Simulation summary

| Crystal | Space group | Case | Method | Remark | Energy of formation [eV] |
|---|---|---|---|---|---|
| L12 Pt3Zn | Pm-3m | neutral Zn antisite on the Pt site, supercell of 32 atoms, under platinum-rich conditions | PBE | doubtful: it includes the strain energy of another functional's geometry | 0.63 |
| α-tin monoxide | P4/nmm | neutral vacant O site, O-rich chemical potentials, 32 atoms per supercell, biaxial ε∥ = +0.5% in (001) | vdW-DF-cx | doubtful: it includes the strain energy of another functional's geometry | 3.93 |
| Nb2CuAl | Pmmm | neutral Nb-on-Al antisite, 32-atom cell, from the pure elements | MACE-MPA-0 (machine-learned potential) | - | 1.39 |
| GeSi15 | Cm | neutral Si vacancy (site 14 of 15), 48-atom cell, Si-rich | MACE-MPA-0 (machine-learned potential) | - | 1.80 |
| HfTe2 | P-3m1 | neutral Hf vacancy, 27-atom cell, Hf-rich | PBE | doubtful: it includes the strain energy of another functional's geometry | 3.81 |
| AlTaO4 (aluminum tantalate) | P2/c | neutral vacant Ta site, pure-element reservoirs, 24-atom supercell | r2SCAN | doubtful: it includes the strain energy of another functional's geometry | 17.93 |
| NbMoAl10 | R-3 | neutral Mo antisite on the Nb site, pure-element reservoirs, 48-atom supercell | MACE-MPA-0 (machine-learned potential) | - | 0.09 |
| WMo2S2Se4 | - | neutral W antisite on the Se site (next to 1 Mo and 2 W) in a sheet, pure-element reservoirs, 27-atom supercell | PBE | - | 6.15 |
| NbW2MoS8 | Pmm2 | neutral Nb-on-S antisite (next to 2 Mo and 1 W), 24-atom cell, from the pure elements | PBE+D3(BJ) | - | 2.72 |
| GeSi5N8 | Pm | neutral native N interstitial, pure-element reservoirs, 28-atom supercell | PBEsol | doubtful: it includes the strain energy of another functional's geometry | 4.93 |
| ScAlN2 | P3m1 | neutral Sc antisite on the Al site, pure-element reservoirs, 36-atom supercell | PBEsol | - | -1.01 |
| NbO (niobium monoxide) | Pm-3m | neutral vacant O site, supercell of 24 atoms, under oxygen-rich conditions | r²SCAN+rVV10 | doubtful: it includes the strain energy of another functional's geometry | 6.02 |
| Al (aluminum) | - | neutral native Al interstitial, pure-element reservoirs, 36-atom supercell | MEAM (force field) | - | 2.97 |
| Cd5HgS6 | Pm | neutral vacant S site (site 4 of 6), pure-element reservoirs, 24-atom supercell | PBEsol | - | 2.14 |
| HfZr3O8 | I-42m | neutral native Zr interstitial, pure-element reservoirs, 24-atom supercell | WC | doubtful: it includes the strain energy of another functional's geometry | 2.03 |
| Cd3Hg3Se2Te4 | P1 | neutral vacant Te site (next to 3 Cd and 1 Hg), pure-element reservoirs, 24-atom supercell | PBEsol | - | 1.80 |
| Sn3Ge5 | Amm2 | neutral vacant Ge site (site 3 of 4), supercell of 32 atoms, under germanium-rich conditions | RPBE | doubtful: it includes the strain energy of another functional's geometry | 1.26 |
| AlVC2 | R3m | neutral vacant vanadium site, pure-element reservoirs, 28-atom supercell | MACE-MPA-0 (machine-learned potential) | - | 5.15 |
| Mg3CdZn2O6 | P3m1 | neutral vacant Zn site (site 1 of 2), pure-element reservoirs, 36-atom supercell | PBE | doubtful: it includes the strain energy of another functional's geometry | 6.06 |
| M'-yttrium tantalate | - | neutral vacant Y site, pure-element reservoirs, 24-atom supercell | PBE | doubtful | 14.19 |
| ScGa3O6 | P-3m1 | neutral Ga interstitial, 30-atom cell, from the pure elements | SevenNet-0 (machine-learned potential) | - | 3.67 |
| SnPbSeTe | P4/nmm | neutral Cu in an interstitial position, pure-element reservoirs, 32-atom supercell | MACE-MPA-0 (machine-learned potential) | doubtful: it includes the strain energy of another functional's geometry | 0.76 |
| MoTiSe2Te2 | P3m1 | neutral Te-on-Ti antisite, 24-atom cell, from the pure elements | rev-vdW-DF2 | - | 3.64 |
| Ti (titanium) | Fm-3m | neutral N in an interstitial position, pure-element reservoirs, 27-atom supercell | MACE-MPA-0 (machine-learned potential) | - | -4.10 |
| Ga2S2Se | Cc | neutral Ga interstitial, 30-atom cell, from the pure elements | PET-OMat-S (machine-learned potential) | - | 1.36 |
| TiMoAl6 | C2/m | neutral Al vacancy (next to 8 Al, 3 Mo and 1 Ti), 24-atom cell, from the pure elements | r2SCAN | - | 2.21 |
| rutile-type vanadium(II) fluoride | - | neutral vacant F site, supercell of 24 atoms, under fluorine-rich conditions | PBE | - | 5.64 |
| Ge3Si | Cm | neutral vacant Ge site (site 8 of 9), supercell of 36 atoms, under silicon-rich conditions | r²SCAN+rVV10 | doubtful: it includes the strain energy of another functional's geometry | 3.25 |
| alpha-molybdenum ditelluride | - | neutral vacant Mo site, Mo-rich chemical potentials, 24 atoms per supercell, biaxial ε∥ = +1% in (0001) | rev-vdW-DF2 | doubtful | 2.98 |
| Al6N5P | P3m1 | neutral vacant N site (site 2 of 5), pure-element reservoirs, 36-atom supercell | PET-OMAD-S (machine-learned potential) | - | 5.27 |
| CaMgHf2P4 | P4/mmm | neutral native Ca interstitial, pure-element reservoirs, 32-atom supercell | AM05 | doubtful: it includes the strain energy of another functional's geometry | 0.79 |
| W3S5Se | - | neutral S vacancy (site 5 of 5) in a sheet, 27-atom cell, from the pure elements | PBE | doubtful: it includes the strain energy of another functional's geometry | 2.72 |